DFT results

| compound | symmetry | case | functional | remark | result |
|---|---|---|---|---|---|
| tetragonal ordered Ba₂SrAl₀.₅Ga₀.₅O | I4/mmm, tetragonal | - | DFT (PBEsol) | - | polycrystalline shear wave velocity 2.139 km s⁻¹; Debye temperature from elastic constants 229.2 K |
| tetragonal IrCoPt | I4mm, tetragonal | gold incorporated on the iridium sublattice (Au_Ir), substituted fraction x = 1/18 | SOGGA | doubtful: it includes the strain energy of another functional's geometry | substitution energy 0.57 eV |
| tetragonal CuZn₂Al(100) surface | I4/mmm, tetragonal | d_slab = 3.8 Å | DFT (r2SCAN) | - | surface formation energy 1.19 J m⁻² |
| tetragonal CdHgGeSe₄ | I-4, tetragonal | - | WC | - | atomic volume 25.4 Å³/atom |
| HfTaNi6 | P-6m2 | neutral Ni vacancy (site 1 of 2), 24-atom cell | r2SCAN+rVV10 | - | DOS near EF (about ±0.4 eV) 0.442 states/eV per atom |
| tetragonal Zr₄AuAg | P4/mmm, tetragonal | - | DFT (r2SCAN) | - | atomic volume 21.2 Å³/atom |
| rhombohedral ordered Cd₀.₂₅Zn₀.₇₅Se₀.₂₅Te₀.₇₅ | R3m, rhombohedral | iodine incorporated on the tellurium sublattice (I_Te) (site 3 of 3), substituted fraction x = 1/12 | DFT (PBEsol) | - | substitution energy 0.97 eV |
| monoclinic lanthanum scandate(001) surface | P2₁/m, monoclinic | d_slab = 19.2 Å | hybrid DFT (HSE06) | - | electron affinity 1.37 eV |